{"formula": "4H-silicon carbide", "case": "N on the C site paired with the O interstitial, 4H polytype, charge 0, spin 1/2, on the quasi-cubic site of C, about Cs symmetry, nucleus: Si with 1 N at 1.81 Å and 3 C at 1.87 Å, 2.73 Å from the atom with the most spin", "xc": "r2SCAN on HSE06 geometries", "remark": "this charge is never the stable one; rough, as it's sensitive to the k-mesh; the isotropic part lacks core polarization", "²⁹Si isotropic hyperfine coupling constant [MHz]": -8.29, "axial spin-dipolar term b of the ²⁹Si A-tensor (A∥ = a_iso + 2b) [MHz]": -2.89}
{"formula": "β-silicon nitride", "case": "Zn on the Si site, charge -1, spin 1/2, about Cs symmetry, nucleus: Si with 4 N at 1.73 to 1.74 Å, 3.33 Å from the atom with the most spin, mean of 2 alike", "xc": "PBEsol on HSE06 geometries", "remark": "the isotropic part lacks core polarization", "²⁹Si isotropic hyperfine coupling constant [MHz]": 3.37, "axial spin-dipolar term b of the ²⁹Si A-tensor (A∥ = a_iso + 2b) [MHz]": -0.40}
{"formula": "α-quartz silicon dioxide", "sg": "P3_221", "case": "Sn on the Si site paired with an O vacancy, charge +1, spin 1/2, about C1 symmetry, nucleus: Si with 4 O at 1.60 to 1.62 Å, 3.29 Å from the atom with the most spin", "xc": "r2SCAN on HSE06 geometries", "remark": "this charge is never the stable one; the isotropic part lacks core polarization", "²⁹Si isotropic hyperfine coupling constant [MHz]": -16.9, "axial spin-dipolar term b of the ²⁹Si A-tensor (A∥ = a_iso + 2b) [MHz]": -1.84}
{"formula": "diamond cubic silicon", "case": "substitutional Zn impurity, charge 0, spin 1, about C3v symmetry, nucleus: Si with 4 Si at 2.34 to 2.36 Å, 3.81 Å from the atom with the most spin, mean of 3 alike", "xc": "PBEsol on HSE06 geometries", "remark": "the ground state is unsure; sensitive to the k-mesh; the isotropic part lacks core polarization", "²⁹Si isotropic hyperfine coupling constant [MHz]": -1.87, "axial spin-dipolar term b of the ²⁹Si A-tensor (A∥ = a_iso + 2b) [MHz]": -1.15}
{"formula": "orthorhombic disilicon dinitride oxide", "sg": "Cmc2_1", "case": "C on the N site paired with C on the N site, charge +1, spin 1/2, about C1 symmetry, nucleus: Si with 1 O at 1.62 Å, 2 N at 1.71 to 1.72 Å and 1 C at 1.83 Å, 1.83 Å from the atom with the most spin", "xc": "DD-PBE0 on HSE06 geometries", "remark": "this charge is never the stable one; the isotropic part lacks core polarization", "²⁹Si isotropic hyperfine coupling constant [MHz]": 28.4, "axial spin-dipolar term b of the ²⁹Si A-tensor (A∥ = a_iso + 2b) [MHz]": -1.20}
{"formula": "zinc-blende Si0.5Ge0.5", "case": "B interstitial, an ordered alloy, charge 0, spin 1/2, about Cs symmetry, nucleus: Si with 1 B at 1.96 Å and 3 Ge at 2.38 to 2.47 Å, 2.92 Å from the atom with the most spin", "xc": "DD-PBE0 on HSE06 geometries", "remark": "this charge is never the stable one; the isotropic part lacks core polarization", "²⁹Si isotropic hyperfine coupling constant [MHz]": -59.8, "axial spin-dipolar term b of the ²⁹Si A-tensor (A∥ = a_iso + 2b) [MHz]": -0.40}